First-principles data

Crystal  Symmetry  System  Theory  Remark  Result
bare Mo(110) slab  -  reaction MoOCl4 → MoCl4* + O* at a full inhibitor layer of butanethiol (bound by BuSH → C4H9S* + ½ H2; 5.9 per nm²), lateral cell area 1.54 nm², under 10 Pa of gas  transition-state theory on r²SCAN+rVV10  not checked against measurements; each molecule is taken to wait as the bound ion; from a constrained structure, not a true saddle; the adsorbed precursor is ionized, so this holds only at about one per cell; the inhibitors move aside, over an unknown barrier; the product can fall back, so it assumes a further step that takes 1 s; the top may be a constrained point on the way into the layer; with estimated vibrations  log10 of the net rate per site in s⁻¹, ignoring competing reactions (250 °C) -0.3; log10 of the net rate per site in s⁻¹, ignoring competing reactions (400 °C) -0.5; log10 of the net rate per site in s⁻¹, ignoring competing reactions (550 °C) -1.3
gaseous SnMe2(SiCl3)  -  name: dimethyl(trichlorosilyl)tin  ωB97M-V//ωB97X-D3(BJ)  not checked against measurements  adiabatic ionization energy 6.78 eV
iridium  Fm-3m, No. 225  interstitial hydrogen paired with off-centre substitutional oxygen on the iridium site, pair at 5.18 Å in a cell of 108 lattice sites, no bridging host atoms, 6 Ir in the first shell of H, 3 in that of O  r²SCAN  -  change in the relaxation volume on pairing -0.1 Å³; largest displacement of a host atom 0.10 Å; Bader charge of H 0.01 e; shortest H-Ir distance 1.92 Å; Bader charge of O -0.79 e; shortest O-Ir distance 2.00 Å
Si(100) (2×1) reconstructed surface with every dimer atom capped by one H  -  reaction Si-H* + PH2(tBu) → Si-PH(tBu)* + H2 (PH2(tBu) = (tert-butyl)phosphine), lateral cell area 1.18 nm², under 10 Pa of gas  transition-state theory on HSE06-D3(BJ)//r²SCAN+rVV10  r2SCAN+rVV10 missed its lab check on sticking probabilities; with estimated vibrations  log10 of the net rate per site in s⁻¹, ignoring competing reactions (150 °C) -16.8; log10 of the net rate per site in s⁻¹, ignoring competing reactions (250 °C) -13.6; log10 of the net rate per site in s⁻¹, ignoring competing reactions (350 °C) -11.4; log10 of the net rate per site in s⁻¹, ignoring competing reactions (450 °C) -9.8
rocksalt-structured ZnO with 25% of its cation sites taken by Li and 25% by Sc  -  zero external stress, random alloy modelled by one Zn<sub>24</sub>Li<sub>12</sub>Sc<sub>12</sub>O<sub>48</sub> SQS  r²SCAN+rVV10  this method missed its lab check  energy relative to the wurtzite phase -134.7 meV per formula unit
reaction 1/2 [RhCl(PF3)2]2(g) + 1/6 SiH4(g) → Rh(s) + 2 PF3(g) + 1/6 SiCl2(g) + 2/3 HCl(g)  -  -  rev-vdW-DF2  this method missed its lab check, putting depositions too far uphill  electronic reaction energy 1.02 eV; reaction free energy with each gas at 1 bar (200 °C) -0.77 eV; reaction free energy with each gas at 1 bar (300 °C) -1.11 eV; reaction free energy with each gas at 1 bar (400 °C) -1.44 eV
Cl<sub>2</sub> on Ru(0001)-(1×1)-H with H in fcc hollow sites  -  coverage 0.99 per nm², reacted: split into 2 × Cl (on Ru), 1 Cl-Cl bond opened  r²SCAN+rVV10  not checked against measurements; other products may be lower  reactive adsorption energy from the gas (negative if exothermic) -2.21 eV
amorphous In-Zn oxide (In:Zn = 1:1)  -  Zn atom (bonded to 4 O; 3.95 Å from the defect) at an O vacancy holding one H (charge +1; as H on metal; the missing O was bonded to 3 In and 1 Zn; nearest metals In at 2.0 Å, In at 2.3 Å, In at 2.5 Å, Zn at 2.6 Å and Zn at 2.6 Å)  LAK on r²SCAN geometries  such values missed their lab check; a learned potential made the glass  quadrupole coupling C_Q of ⁶⁷Zn 33.5 MHz
isolated neutral P–Hf diatomic system  -  lowest-energy spin-unrestricted solution found  scalar-relativistic LDA  unlike r2SCAN's  net number of unpaired spins (1.2 Å apart) 1
an O vacancy in amorphous InGaZnO4 of low density (5.24 g/cm³)  -  168-atom sample no. 5  HSE06 (relaxed in HSE06) + transition-state theory with r²SCAN prefactors  a learned potential made the glass; not checked against measurements; the highest saddle's energy is only estimated; corrected for the glass's own relaxation  activation energy of the defect's diffusivity (charge +2, 100 to 400 °C) 2.11 eV; log10 of the diffusivity's Arrhenius prefactor in cm²/s (charge +2, 100 to 400 °C) 0.2
Ta(HBr)(NH)Br<sub>2</sub>* → Ta(NH)Br<sub>2</sub>* + HBr* on the N-terminated ε-TaN(10-11) surface  -  -  harmonic transition-state theory on RPBE//rev-vdW-DF2  -  log10 of the forward rate constant in s⁻¹ (200 °C) 6.8; log10 of the forward rate constant in s⁻¹ (300 °C) 7.8; log10 of the forward rate constant in s⁻¹ (400 °C) 8.5; log10 of the backward rate constant in s⁻¹ (300 °C, per site at unit coverages) 4.0
one extra Ru atom in phosphosilicate glass whose P:Si atomic ratio is 1:8  -  q = +3, average of the lowest-energy sites of the cells  r²SCAN  this method missed its lab check; the glass is a bond-switching model  distance from Ru to its nearest atom 1.84 Å
gas-phase DEA pathway of Co(SiCl<sub>3</sub>)(CO)<sub>4</sub> with Co(CO)<sub>4</sub>⁻ as the ionic fragment and SiCl<sub>3</sub> as the neutral fragment  -  -  B2GP-PLYP-D3(BJ)//ωB97X-D3(BJ)  not checked against measurements; the double hybrid and the other functionals disagree  thermochemical threshold energy at 0 K -1.95 eV
Pt in place of one Al atom 2.2 Å below the Al/Rh-terminated RhAl(110) surface  -  -  BEEF-vdW on rescaled rev-vdW-DF2 geometries  the same calculation in rev-vdW-DF2 missed its lab check on pure metals  substitution energy (Pt taken from solid Pt, Al returned to solid Al) 2.63 eV; segregation energy (from the like site 4.3 Å deep, negative if this site is favored) 0.00 eV
the second transition state in the aqueous cleavage of the Si-Si bond of Si(AsH2)(SiH3)(OH)-SiH3 (a cluster model of silicon with arsenic) by HF2⁻  -  3 further explicit waters, etchant at 1 mol/L, associative path; at this point: Si-Si breaks  B3LYP-D4/C-PCM  -  Si-Si distance (bond to the leaving group) 3.435 Å; magnitude of the imaginary frequency 130 cm-1
gas-phase reaction RuCpCl(CO)2 → RuCp(CO)2 + Cl  -  -  CCSD(T)//PBE0-D3(BJ)  not checked against measurements  bond dissociation enthalpy at 298 K 323.2 kJ/mol
regular O site near the interface between amorphous InGa<sub>3</sub>Zn<sub>2</sub>O<sub>8</sub> and amorphous Al<sub>2</sub>O<sub>3</sub> on top of it  -  6.3 Å into the amorphous InGa3Zn2O8 from interface 1, total charge +1, reaction: O-H → H on another O, sought towards the channel's middle  HSE06 + transition-state theory with a kT/h prefactor  one path at one site in one model; not checked against measurements  log10 of the zero-point-corrected forward rate per second (at 125 °C) 5.1; log10 of the zero-point-corrected forward rate per second (at 400 °C) 8.5; log10 of the zero-point-corrected reverse rate per second (at 125 °C) 7.2; log10 of the zero-point-corrected reverse rate per second (at 400 °C) 9.8
NaGe6As6  C2/m  r2SCAN structure, axes b < c < a  GGA-PBEsol  -  mean Fermi velocity 4.78 ×10⁵ m/s
Pca2₁ ZrO<sub>2</sub> with 6.25% Lu on cation sites, compensated by vacancies on 1.56% of O sites  -  (111) film, equibiaxial strain 0%, one SQS realization, cell contents Zr<sub>30</sub>Lu<sub>2</sub>O<sub>63</sub>  r²SCAN+rVV10  -  mean Bader charge of Lu 2.21 e; mean Bader charge of Zr 2.69 e; mean Bader charge of O -1.35 e
gas-phase ion-pair formation e⁻ + GaH2(NMe3) → GaH2⁻ + NMe3⁺ + e⁻  -  -  r²SCAN-D4//ωB97X-D3(BJ)  not checked against measurements  thermochemical threshold energy at 0 K 7.34 eV
gaseous NbFCl4  -  name: tetrachlorofluoroniobium  binary-encounter-Bethe (BEB) theory on Hartree-Fock orbitals with an ωB97M-V threshold  not checked against measurements; Hartree-Fock's electronic state may differ from DFT's  electron-impact ionization rate coefficient (Maxwellian electrons, kT = 2 eV) 1.7e-16 m³/s; electron-impact ionization rate coefficient (Maxwellian electrons, kT = 3 eV) 2e-15 m³/s; electron-impact ionization rate coefficient (Maxwellian electrons, kT = 5 eV) 1.6e-14 m³/s; electron-impact ionization rate coefficient (Maxwellian electrons, kT = 10 eV) 9.8e-14 m³/s
rutile SnO2  P42/mnm  Fe on Sn's site, charge +1, spin 3/2, about D2h symmetry, nucleus: Fe with 6 O at 1.90 to 1.93 Å, part of the defect and with the most spin  HSE  transition-metal guests' couplings missed their lab check; the ground state is unsure; the orbital term is left out, and may be large  principal ⁵⁷Fe hyperfine value (smallest in size) -13.9 MHz; principal ⁵⁷Fe hyperfine value (middle in size) -15.5 MHz; principal ⁵⁷Fe hyperfine value (largest in size) -15.5 MHz; core-polarization part of the isotropic ⁵⁷Fe hyperfine coupling -36.4 MHz
isolated neutral He–Cs diatomic system  -  lowest potential curve found, separated-atom asymptote set to zero  scalar-relativistic r²SCAN  not checked against measurements  interaction energy (0.8 Å apart) 70.92 eV; interaction energy (0.9 Å apart) 47.71 eV; interaction energy (1 Å apart) 33.27 eV; interaction energy (1.1 Å apart) 23.88 eV; interaction energy (1.2 Å apart) 17.47 eV; interaction energy (1.3 Å apart) 12.88 eV
cleavage of the silicon–bromine bond by aqueous F⁻ on a halogen-etched silicon surface modeled as a SiH(SiH<sub>3</sub>)<sub>2</sub>–Br cluster  -  3 added explicit waters, c(etchant) = 1 mol/L, along the associative path  ωB97M-V/C-PCM//B3LYP-D4  this method missed its lab check  Gibbs energy of the reactant complex relative to the separated reactants (25 °C) 35.3 kJ/mol; Gibbs energy of the intermediate relative to the separated reactants (adduct, 25 °C) -56.7 kJ/mol; Gibbs energy of the product complex relative to the separated reactants (25 °C) -62.0 kJ/mol
amorphous In-Ga-Zn oxide (In:Ga:Zn = 3:1:1)  -  O atom (bonded to 3 In; 2.88 Å from the defect) at interstitial H (charge +1; as a hydroxyl; nearest metals Zn at 2.4 Å, In at 2.6 Å, Ga at 2.7 Å, In at 3.1 Å and In at 3.1 Å)  r²SCAN  not checked against measurements; a learned potential made the glass; without the cell's charged background, about 0.2 eV higher per unit of positive charge; with the core hole its sign may differ  initial-state O 1s binding-energy shift (relative to its element's mean in the defect-free film) -0.52 eV; initial-state O 1s binding-energy shift (relative to the same atom without the defect) -0.03 eV
cleavage of the Si–O bond of Si(OH)<sub>2</sub>F-OH by HF in the presence of H<sub>3</sub>O⁺ in water  -  3 additional explicit water molecules, 1 M preassociated etchant, associative pathway  DLPNO-CCSD(T)/CBS//B3LYP-D4 plus ωB97M-V/SMD solvation  this method missed its lab check; in ωB97M-V/SMD it lies below a neighboring minimum, so is no barrier from that side  Gibbs energy of the second transition state relative to the separated reactants (H transfer, 25 °C) 29.4 kJ/mol
cubic yttrium(III) oxide  -  native O interstitial neighboring a native O interstitial, lowest formation energy configuration for each q  r²SCAN  the supercell may bias an open shell's anisotropy; not checked against measurements  lowest principal value of the elastic dipole (positive if it expands the crystal) (charge +1, Fermi level at the valence band top) 7.0 eV; middle principal value of the elastic dipole (positive if it expands the crystal) (charge +1, Fermi level at the valence band top) 17.6 eV; highest principal value of the elastic dipole (positive if it expands the crystal) (charge +1, Fermi level at the valence band top) 22.0 eV
fluorinated monoclinic HfO2(-111), with 18.3 F per nm²  -  ligand transfer F* + AlCl(CH3)2 → CH3* + AlFCl(CH3), which hands CH3 to a top Hf atom (originally bonded to 5 F and 3 O; already with 2 CH3 in place of as many F), 1.31 nm² cell  HSE06-D3(BJ)//r²SCAN+rVV10  not checked against measurements; a surface atom is also pulled from its site; the starting surface has a lower form; the surface is metastable, as it has a lower form  reaction energy (from the separated reactants to the separated products) 0.93 eV; reaction energy (from the separated reactants to the adsorbed products, before desorption) -1.29 eV; desorption energy of the gaseous product 2.22 eV
the reaction Al(CH3CH(CH2)CH3)3Cl* + RuCl3* → Al(CH3CH(CH2)CH3)2Cl* + Ru(CH3CH(CH2)CH3)Cl3* on Al-terminated RuAl(100)  -  -  RPBE//rev-vdW-DF2  this method puts whole depositions too far uphill; a bond is so stretched that an adsorbate may be little more than its pieces  reaction energy (each species adsorbed separately) -0.29 eV
amorphous SiO2 with 4.1 OH per nm², carrying the product of O-H* + Ru(EtCp)(dmpd) → O-Ru(EtCp)* + Hdmpd  -  reaction Ru(EtCp)* + H2 → RuH* + EtCpH, lateral cell area 1.45 nm², under 10 Pa of gas  transition-state theory on r²SCAN+rVV10  not checked against measurements; one patch of a glass that a learned potential made; the precursor's own reaction is doubtful; the reference surface isn't in its lowest form; the reference surface relaxed to a lower form; the saddle may be that of another motion; the slab has a lower form; with estimated vibrations  Arrhenius activation energy of the reaction from the adsorbed state (250 °C) 1.45 eV; log10 of the prefactor of the reaction from the adsorbed state in s⁻¹ (250 °C) 12.8; log10 of the rate constant of the reaction from the adsorbed state in s⁻¹ (250 °C) -1.2; log10 of the reverse rate constant in s⁻¹ (250 °C) 3.2; log10 of the forward rate per site in s⁻¹, ignoring the reverse reaction (250 °C) -8.1
reaction Ni(tmeda)Cl* → NiCl* + tmeda* on Al/Ni-terminated NiAl(110)  -  tmeda: tetramethylethylenediamine  harmonic transition-state theory on optB88-vdW//rev-vdW-DF2  the same calculation in rev-vdW-DF2 missed its lab check on barriers  log10 of the forward rate constant in s⁻¹ (200 °C) 7.8; log10 of the forward rate constant in s⁻¹ (300 °C) 8.8; log10 of the forward rate constant in s⁻¹ (400 °C) 9.5; log10 of the backward rate constant in s⁻¹ (300 °C, per site at unit coverages) 10.4
an intermediate of the gas-phase ligand exchange Ru(EtCp)(dmpd) + AlH3 → RuH(EtCp) + AlH2(dmpd)  -  singlet, with both the old and the new bonds; dmpd: 2,4-dimethylpentadienyl  PBE0-D3(BJ)//ωB97X-D3(BJ)  not checked against measurements  enthalpy at 298 K relative to the separated reactants -126.8 kJ/mol